Relaxed structures from a DFT study of Ni substituting for Ru at the coincidence interface of RuAl(110) with Si-terminated 3C-SiC(111)

They can include metastable forms and reference structures, such as a clean host or a free molecule. Learned potentials proposed many of the starting structures, and made any amorphous part.

A periodic cell (Al78C80NiRu77Si80), relaxed in r2SCAN with the first 66 atoms held:
316
Lattice="-8.9482 8.4365 0 -5.9655 -12.6547 0 -0.5415 -0.1772 22.9711" pbc="T T T"
Si -8.289 -10.577 20.204
Si -5.266 -9.76 20.234
Si -10.53 -8.459 20.198
Si -4.512 -6.818 20.2
Si -12.781 -6.377 20.186
Si -9.772 -5.571 20.23
Si -6.78 -4.674 20.187
Si -14.988 -4.277 20.176
Si -3.815 -3.89 20.176
Si -11.979 -3.455 20.225
Si -9.026 -2.583 20.207
Si -6.049 -1.75 20.206
Si -3.044 -0.958 20.249
Si -11.249 -0.465 20.199
Si -8.294 0.38 20.213
Si -5.274 1.254 20.211
Si -10.504 2.497 20.154
Si -7.533 3.328 20.23
Si -9.776 5.386 20.202
Si -7.515 -7.658 20.253
C -7.003 -9.369 20.807
C -9.242 -7.257 20.842
C -3.278 -5.556 20.793
C -11.516 -5.171 20.834
C -8.513 -4.281 20.769
C -5.529 -3.414 20.829
C -2.553 -2.675 20.818
C -10.742 -2.168 20.755
C -12.961 -0.067 20.777
C -10.011 0.809 20.804
C -7.011 1.589 20.839
C -9.258 3.713 20.79
C -6.299 4.602 20.774
C -8.579 6.693 20.828
C -6.235 -6.356 20.936
C -13.73 -3.068 20.883
C -7.768 -1.312 20.882
C -4.812 -0.457 20.858
C -1.851 0.372 20.894
C -4.04 2.533 20.858
Ru -6.372 -0.106 22.499
Ru -6.388 -4.475 22.636
Ru -15.377 -4.432 22.608
Ru -3.488 -0.151 22.619
Ru -9.481 -8.559 22.699
Ru -6.478 -8.618 22.744
Ru -3.326 -4.41 22.695
Ru -9.369 -4.341 22.678
Ru -9.439 -0.077 22.74
Al -11.008 1.851 22.734
Al -10.937 -6.439 22.801
Ru -12.351 -4.352 22.76
Al -4.968 -2.362 22.795
Al -2.024 -2.256 22.817
Al -10.909 -2.214 22.808
Al -7.884 -2.237 22.832
Al -7.847 1.945 22.787
Ru -6.439 4.141 22.818
Al -7.944 6.161 22.79
Al -7.885 -10.7 22.891
Al -7.975 -6.51 22.857
Al -4.991 -6.472 22.894
Al -13.923 -2.303 22.874
Ru -12.575 -0.149 22.872
Al -4.851 2.02 22.853
Ru -9.382 3.953 22.886
Al -7.367 -4.176 1.832
Al -4.388 -4.196 1.838
Ru -5.878 -2.077 1.836
Ru -8.9 2.19 1.82
Ru -8.883 6.329 1.837
Ru -5.901 -10.538 1.912
Al -10.319 -8.403 1.907
Al -7.412 -8.402 1.865
Ru -11.857 -6.297 1.901
Ru -8.895 -6.262 1.892
Ru -5.915 -6.295 1.932
Al -13.356 -4.196 1.903
Al -10.401 -4.162 1.912
Ru -11.87 -2.051 1.892
Ru -8.867 -2.077 1.861
Ru -2.932 -2.055 1.864
Al -10.331 0.028 1.905
Al -7.372 0.036 1.86
Al -4.419 0.028 1.852
Al -1.393 0.008 1.889
Ru -11.865 2.114 1.908
Ru -5.876 2.137 1.854
Ru -2.892 2.105 1.906
Al -4.473 -8.411 1.988
Al -10.453 4.264 1.957
Al -7.349 4.258 1.991
Al -7.365 -10.525 4.036
Ru -8.86 -8.408 3.991
Ru -5.919 -8.408 4.025
Al -10.368 -6.289 4.014
Al -7.392 -6.284 4.019
Al -4.405 -6.297 4.044
Ru -14.84 -4.196 3.999
Ru -11.872 -4.182 4.004
Ru -8.87 -4.17 3.972
Ru -5.884 -4.173 3.966
Ru -2.943 -4.181 4.011
Al -13.353 -2.068 4.04
Al -10.373 -2.063 4.002
Al -7.378 -2.062 3.985
Al -4.396 -2.063 4.004
Al -1.424 -2.078 4.002
Ru -11.856 0.046 4.022
Ru -5.893 0.04 3.96
Ru -2.903 0.027 3.987
Ru -8.875 0.053 3.975
Al -4.399 2.14 4.005
Al -10.368 2.153 4.017
Al -7.411 2.152 3.977
Ru -5.877 4.25 4
Ru -8.899 4.256 4.005
Al -7.402 6.353 3.998
Al -10.363 -8.397 6.079
Al -7.372 -8.403 6.113
Al -4.411 -8.385 6.118
Ru -11.88 -6.276 6.107
Ru -8.86 -6.282 6.11
Al -13.366 -4.169 6.111
Al -10.359 -4.171 6.064
Al -7.382 -4.166 6.059
Al -4.406 -4.177 6.122
Ru -8.884 -2.055 6.102
Ru -5.885 -2.07 6.103
Al -7.392 0.046 6.069
Al -4.39 0.033 6.065
Al -1.414 0.032 6.116
Al -10.364 0.059 6.108
Ru -2.898 2.128 6.111
Ru -8.886 2.171 6.14
Ru -5.916 2.153 6.079
Al -10.382 4.26 6.125
Al -7.396 4.262 6.074
Ru -8.885 6.361 6.148
Ru -5.883 -10.507 6.17
Ru -5.898 -6.28 6.158
Ru -2.896 -2.076 6.156
Ru -11.853 -2.048 6.154
Ru -11.857 2.169 6.162
Ru -5.861 0.023 8.149
Al -4.429 2.154 8.108
Al -7.392 -10.523 8.242
Ru -8.869 -8.401 8.165
Al -10.347 -6.278 8.157
Ru -14.847 -4.205 8.246
Ru -11.833 -4.163 8.174
Ru -8.871 -4.159 8.151
Ru -5.933 -4.177 8.218
Al -4.407 -2.098 8.243
Al -7.38 -2.045 8.16
Ru -2.926 -0.014 8.243
Ru -11.873 0.121 8.245
Ru -8.865 0.079 8.203
Al -7.363 2.165 8.242
Ru -8.86 4.29 8.24
Ru -5.919 4.287 8.162
Ru -5.89 -8.356 8.26
Al -7.403 -6.289 8.281
Al -4.425 -6.257 8.305
Ru -2.911 -4.161 8.287
Al -1.415 -2.073 8.341
Al -13.312 -2.043 8.286
Al -10.361 -2.015 8.253
Al -10.353 2.182 8.321
Al -7.389 6.4 8.286
Al -10.391 -8.377 10.111
Al -7.435 -8.477 10.195
Al -4.55 -4.156 10.175
Al -13.244 -4.095 10.187
Al -10.286 -4.053 10.199
Al -7.472 -4.13 10.201
Al -10.396 0.116 10.23
Al -7.269 0.075 10.165
Al -10.253 4.238 10.227
Al -7.341 4.287 10.211
Al -4.411 -8.411 10.286
Ru -8.79 -2.006 10.325
Ni -5.952 -2.039 10.26
Al -4.434 -0.093 10.254
Al -1.477 0.074 10.257
Ru -5.72 2.11 10.335
Ru -2.987 2.128 10.33
Ru -5.871 -10.517 10.362
Ru -11.811 -6.268 10.356
Ru -9.03 -6.26 10.367
Ru -11.786 -2.028 10.457
Ru -8.764 2.1 10.532
Ru -11.971 2.272 10.667
Ru -6.077 -6.257 10.821
Ru -2.941 -2.262 10.816
Ru -8.835 6.542 10.777
Si -6.083 -1.706 12.526
Si -10.397 2.395 12.53
Si -8.306 -10.551 12.599
Si -5.367 -9.778 12.585
Si -4.513 -6.839 12.611
Si -12.74 -6.4 12.557
Si -9.756 -5.529 12.575
Si -15.014 -4.209 12.623
Si -3.851 -3.805 12.646
Si -12 -3.308 12.614
Si -9.043 -2.561 12.63
Si -11.32 -0.599 12.633
Si -8.336 0.46 12.646
Si -5.366 1.309 12.619
Si -7.62 3.233 12.609
Si -10.578 -8.525 12.667
Si -7.601 -7.598 12.653
Si -6.797 -4.665 12.69
Si -3.131 -0.789 12.693
Si -9.811 5.424 12.669
C -3.281 -5.526 13.135
C -6.291 -6.378 13.211
C -11.516 -5.076 13.193
C -2.594 -2.536 13.204
C -8.528 6.707 13.173
C -7.077 -9.292 13.286
C -9.328 -7.23 13.287
C -8.53 -4.261 13.291
C -5.564 -3.395 13.271
C -13.757 -3.001 13.302
C -7.791 -1.273 13.254
C -4.861 -0.417 13.261
C -13.043 -0.087 13.273
C -1.831 0.408 13.284
C -10.078 0.728 13.301
C -4.072 2.486 13.346
C -9.323 3.75 13.3
C -6.355 4.559 13.251
C -10.733 -2.186 13.405
C -7.069 1.634 13.38
Si -3.3 -5.551 15.104
Si -11.523 -5.103 15.122
Si -6.324 4.58 15.149
Si -8.543 6.696 15.134
Si -7.065 -9.31 15.172
Si -9.3 -7.224 15.179
Si -6.291 -6.385 15.159
Si -8.539 -4.261 15.172
Si -5.565 -3.406 15.156
Si -13.765 -2.998 15.173
Si -2.602 -2.559 15.158
Si -10.763 -2.167 15.23
Si -7.796 -1.292 15.157
Si -4.839 -0.435 15.159
Si -13.026 -0.068 15.159
Si -1.835 0.396 15.173
Si -10.045 0.766 15.172
Si -7.058 1.645 15.215
Si -4.068 2.492 15.208
Si -9.305 3.743 15.168
C -5.039 -5.117 15.731
C -11.047 4.175 15.748
C -6.552 -11.007 15.795
C -8.783 -8.9 15.829
C -5.801 -8.067 15.795
C -11.04 -6.796 15.769
C -8.027 -5.964 15.778
C -13.268 -4.703 15.761
C -10.272 -3.871 15.819
C -7.288 -2.995 15.788
C -4.32 -2.139 15.775
C -12.515 -1.748 15.811
C -1.333 -1.318 15.758
C -9.517 -0.9 15.825
C -6.551 -0.046 15.827
C -3.565 0.79 15.814
C -11.781 1.208 15.766
C -8.807 2.053 15.8
C -5.807 2.91 15.819
C -8.055 5.009 15.772
Si -5.044 -5.122 17.649
Si -6.548 -11.005 17.684
Si -8.78 -8.893 17.711
Si -5.792 -8.072 17.699
Si -11.032 -6.799 17.672
Si -8.027 -5.965 17.687
Si -13.261 -4.696 17.665
Si -10.271 -3.861 17.705
Si -7.287 -2.997 17.679
Si -4.313 -2.155 17.68
Si -12.506 -1.743 17.695
Si -1.332 -1.326 17.678
Si -9.52 -0.892 17.693
Si -6.546 -0.04 17.705
Si -3.563 0.796 17.702
Si -11.769 1.205 17.664
Si -8.786 2.052 17.682
Si -5.799 2.917 17.694
Si -11.035 4.165 17.658
Si -8.046 5 17.676
C -8.279 -10.6 18.321
C -5.287 -9.773 18.321
C -10.517 -8.477 18.302
C -7.512 -7.638 18.34
C -4.55 -6.802 18.299
C -12.776 -6.383 18.291
C -9.769 -5.557 18.319
C -6.771 -4.701 18.285
C -15.006 -4.271 18.289
C -3.816 -3.851 18.274
C -12.017 -3.447 18.312
C -9.008 -2.587 18.313
C -6.038 -1.736 18.319
C -3.065 -0.904 18.333
C -11.254 -0.476 18.29
C -8.277 0.366 18.322
C -5.287 1.226 18.325
C -10.526 2.471 18.27
C -7.535 3.306 18.312
C -9.781 5.418 18.288

A periodic cell (Al78C80NiRu77Si80), relaxed in r2SCAN with the first 66 atoms held:
316
Lattice="-8.9482 8.4365 0 -5.9655 -12.6547 0 -0.5415 -0.1772 22.9711" pbc="T T T"
Si -8.289 -10.577 20.204
Si -5.266 -9.76 20.234
Si -10.53 -8.459 20.198
Si -4.512 -6.818 20.2
Si -12.781 -6.377 20.186
Si -9.772 -5.571 20.23
Si -6.78 -4.674 20.187
Si -14.988 -4.277 20.176
Si -3.815 -3.89 20.176
Si -11.979 -3.455 20.225
Si -9.026 -2.583 20.207
Si -6.049 -1.75 20.206
Si -3.044 -0.958 20.249
Si -11.249 -0.465 20.199
Si -8.294 0.38 20.213
Si -5.274 1.254 20.211
Si -10.504 2.497 20.154
Si -7.533 3.328 20.23
Si -9.776 5.386 20.202
Si -7.515 -7.658 20.253
C -7.003 -9.369 20.807
C -9.242 -7.257 20.842
C -3.278 -5.556 20.793
C -11.516 -5.171 20.834
C -8.513 -4.281 20.769
C -5.529 -3.414 20.829
C -2.553 -2.675 20.818
C -10.742 -2.168 20.755
C -12.961 -0.067 20.777
C -10.011 0.809 20.804
C -7.011 1.589 20.839
C -9.258 3.713 20.79
C -6.299 4.602 20.774
C -8.579 6.693 20.828
C -6.235 -6.356 20.936
C -13.73 -3.068 20.883
C -7.768 -1.312 20.882
C -4.812 -0.457 20.858
C -1.851 0.372 20.894
C -4.04 2.533 20.858
Ru -6.372 -0.106 22.499
Ru -6.388 -4.475 22.636
Ru -15.377 -4.432 22.608
Ru -3.488 -0.151 22.619
Ru -9.481 -8.559 22.699
Ru -6.478 -8.618 22.744
Ru -3.326 -4.41 22.695
Ru -9.369 -4.341 22.678
Ru -9.439 -0.077 22.74
Al -11.008 1.851 22.734
Al -10.937 -6.439 22.801
Ru -12.351 -4.352 22.76
Al -4.968 -2.362 22.795
Al -2.024 -2.256 22.817
Al -10.909 -2.214 22.808
Al -7.884 -2.237 22.832
Al -7.847 1.945 22.787
Ru -6.439 4.141 22.818
Al -7.944 6.161 22.79
Al -7.885 -10.7 22.891
Al -7.975 -6.51 22.857
Al -4.991 -6.472 22.894
Al -13.923 -2.303 22.874
Ru -12.575 -0.149 22.872
Al -4.851 2.02 22.853
Ru -9.382 3.953 22.886
Al -7.367 -4.174 1.831
Al -4.384 -4.195 1.837
Ru -5.876 -2.075 1.835
Ru -8.897 2.191 1.823
Ru -8.883 6.334 1.836
Ru -5.903 -10.535 1.912
Al -10.317 -8.4 1.907
Al -7.412 -8.399 1.865
Ru -11.857 -6.292 1.897
Ru -8.895 -6.259 1.889
Ru -5.914 -6.293 1.931
Al -13.359 -4.192 1.899
Al -10.4 -4.159 1.91
Ru -8.867 -2.074 1.859
Ru -2.93 -2.053 1.864
Ru -11.872 -2.048 1.889
Al -10.328 0.03 1.908
Al -7.371 0.038 1.861
Al -4.417 0.03 1.853
Al -1.395 0.011 1.89
Ru -11.862 2.114 1.905
Ru -5.876 2.139 1.856
Ru -2.892 2.108 1.907
Al -4.475 -8.409 1.988
Al -10.448 4.266 1.957
Al -7.349 4.26 1.99
Al -7.367 -10.52 4.039
Ru -8.859 -8.403 3.993
Ru -5.921 -8.402 4.028
Al -10.367 -6.282 4.009
Al -7.395 -6.276 4.013
Al -4.401 -6.29 4.037
Ru -14.84 -4.19 3.999
Ru -11.878 -4.176 3.997
Ru -8.871 -4.16 3.966
Ru -5.881 -4.168 3.958
Ru -2.936 -4.175 4.008
Al -13.357 -2.062 4.039
Al -10.379 -2.055 3.992
Al -7.375 -2.056 3.979
Al -4.39 -2.059 4.003
Al -1.419 -2.073 4.004
Ru -5.89 0.043 3.962
Ru -2.902 0.034 3.991
Ru -11.859 0.054 4.021
Ru -8.87 0.057 3.979
Al -4.397 2.145 4.008
Al -10.362 2.157 4.016
Al -7.405 2.156 3.982
Ru -8.893 4.259 4.008
Ru -5.875 4.256 4
Al -7.404 6.358 3.994
Al -10.369 -4.162 6.045
Al -7.378 -4.159 6.043
Al -10.364 -8.384 6.081
Al -7.379 -8.394 6.124
Al -4.411 -8.379 6.127
Ru -11.885 -6.267 6.098
Ru -8.862 -6.271 6.103
Ru -5.897 -6.279 6.142
Al -13.369 -4.157 6.11
Al -4.396 -4.17 6.111
Ru -5.879 -2.065 6.096
Ru -11.857 -2.037 6.145
Ru -8.889 -2.04 6.081
Al -4.389 0.04 6.072
Al -1.41 0.042 6.118
Al -10.366 0.068 6.108
Al -7.381 0.055 6.079
Ru -2.898 2.142 6.119
Ru -8.88 2.177 6.15
Ru -5.91 2.159 6.088
Al -10.372 4.269 6.126
Al -7.386 4.267 6.084
Ru -5.886 -10.497 6.174
Ru -2.885 -2.067 6.154
Ru -11.852 2.175 6.154
Ru -8.875 6.368 6.154
Al -10.367 -6.254 8.139
Ru -8.883 -4.154 8.123
Al -7.398 -2.042 8.118
Al -4.423 2.168 8.107
Ru -8.887 -8.36 8.19
Ru -5.926 -4.212 8.186
Ru -11.831 -4.144 8.165
Al -4.384 -2.1 8.228
Al -10.371 -1.997 8.241
Ru -5.852 0.04 8.156
Ru -2.917 0.005 8.247
Ru -8.865 0.093 8.205
Ru -8.845 4.3 8.248
Ru -5.902 4.305 8.181
Al -7.403 -10.505 8.251
Ru -5.904 -8.341 8.274
Al -7.414 -6.285 8.263
Al -4.411 -6.265 8.284
Ru -14.848 -4.194 8.252
Ru -2.894 -4.164 8.281
Al -1.406 -2.066 8.345
Al -13.318 -2.028 8.282
Ru -11.869 0.127 8.253
Al -10.347 2.187 8.318
Al -7.346 2.174 8.252
Al -7.367 6.417 8.301
Al -10.362 -8.303 10.148
Al -7.45 -8.482 10.21
Al -7.489 -4.165 10.159
Al -4.52 -4.166 10.153
Al -13.239 -4.078 10.184
Al -10.301 -4.032 10.171
Ru -5.976 -2.078 10.244
Al -10.382 0.109 10.237
Al -7.259 0.098 10.188
Al -10.241 4.229 10.228
Al -7.32 4.302 10.222
Al -4.416 -8.408 10.288
Ni -9.041 -6.173 10.266
Ru -8.807 -2.022 10.303
Al -4.428 -0.109 10.28
Al -1.48 0.075 10.267
Ru -5.681 2.145 10.344
Ru -5.876 -10.513 10.363
Ru -11.729 -6.221 10.393
Ru -3.014 2.143 10.355
Ru -11.802 -2.016 10.46
Ru -8.765 2.109 10.535
Ru -12.001 2.258 10.67
Ru -6.177 -6.301 10.838
Ru -8.774 6.555 10.784
Ru -2.875 -2.287 10.853
Si -9.782 -5.574 12.515
Si -10.406 2.397 12.532
Si -8.303 -10.551 12.612
Si -5.363 -9.786 12.59
Si -4.518 -6.843 12.611
Si -12.736 -6.415 12.563
Si -15.008 -4.212 12.629
Si -3.855 -3.794 12.645
Si -12.003 -3.313 12.615
Si -9.054 -2.558 12.616
Si -6.078 -1.67 12.568
Si -11.326 -0.599 12.631
Si -5.358 1.312 12.633
Si -7.622 3.23 12.613
Si -10.579 -8.548 12.669
Si -7.58 -7.619 12.675
Si -6.8 -4.648 12.669
Si -3.125 -0.788 12.709
Si -8.341 0.461 12.652
Si -9.812 5.425 12.664
C -3.286 -5.521 13.128
C -6.288 -6.368 13.205
C -11.519 -5.086 13.187
C -8.55 -4.28 13.24
C -2.593 -2.533 13.213
C -8.528 6.701 13.177
C -7.067 -9.305 13.305
C -9.316 -7.244 13.262
C -5.565 -3.389 13.277
C -13.753 -3.006 13.308
C -7.803 -1.272 13.264
C -4.849 -0.406 13.29
C -13.047 -0.088 13.277
C -1.824 0.407 13.292
C -10.085 0.73 13.302
C -9.326 3.75 13.299
C -6.354 4.547 13.259
C -10.737 -2.188 13.402
C -7.068 1.631 13.383
C -4.065 2.478 13.368
Si -3.305 -5.551 15.102
Si -11.523 -5.111 15.118
Si -8.549 -4.271 15.143
Si -8.542 6.691 15.135
Si -7.062 -9.316 15.183
Si -9.299 -7.231 15.162
Si -6.295 -6.383 15.155
Si -5.567 -3.408 15.159
Si -13.763 -3.001 15.177
Si -2.601 -2.561 15.16
Si -10.766 -2.17 15.228
Si -7.804 -1.294 15.161
Si -4.833 -0.433 15.177
Si -13.028 -0.069 15.162
Si -1.831 0.394 15.182
Si -10.05 0.765 15.174
Si -7.058 1.641 15.219
Si -4.065 2.487 15.222
Si -9.307 3.742 15.168
Si -6.325 4.572 15.153
C -5.042 -5.119 15.732
C -11.049 4.173 15.747
C -6.549 -11.011 15.804
C -8.782 -8.901 15.832
C -5.803 -8.065 15.796
C -11.038 -6.803 15.763
C -8.031 -5.966 15.767
C -13.266 -4.708 15.761
C -10.273 -3.876 15.81
C -7.297 -3.003 15.776
C -4.32 -2.142 15.78
C -12.515 -1.749 15.813
C -1.331 -1.321 15.761
C -9.523 -0.901 15.828
C -6.553 -0.05 15.831
C -3.56 0.788 15.829
C -11.784 1.208 15.766
C -8.809 2.051 15.799
C -5.807 2.905 15.825
C -8.056 5.005 15.774
Si -6.546 -11.007 17.689
Si -8.78 -8.893 17.712
Si -5.793 -8.071 17.7
Si -11.031 -6.802 17.669
Si -8.03 -5.966 17.681
Si -5.046 -5.124 17.65
Si -13.26 -4.699 17.665
Si -10.271 -3.864 17.7
Si -7.292 -3.002 17.673
Si -4.314 -2.157 17.682
Si -12.506 -1.744 17.696
Si -1.331 -1.329 17.68
Si -9.523 -0.893 17.695
Si -6.547 -0.042 17.708
Si -3.56 0.794 17.71
Si -11.771 1.205 17.664
Si -8.787 2.05 17.682
Si -5.8 2.915 17.697
Si -11.036 4.163 17.658
Si -8.046 4.998 17.677
C -8.278 -10.6 18.325
C -5.287 -9.773 18.322
C -10.518 -8.478 18.303
C -7.512 -7.637 18.34
C -4.55 -6.802 18.3
C -12.775 -6.386 18.291
C -9.77 -5.558 18.317
C -6.774 -4.703 18.283
C -15.005 -4.273 18.291
C -3.817 -3.854 18.275
C -12.016 -3.449 18.311
C -9.01 -2.589 18.311
C -6.041 -1.74 18.316
C -3.065 -0.907 18.337
C -11.256 -0.476 18.291
C -8.279 0.364 18.323
C -5.288 1.223 18.328
C -10.526 2.47 18.271
C -7.536 3.304 18.313
C -9.781 5.416 18.288
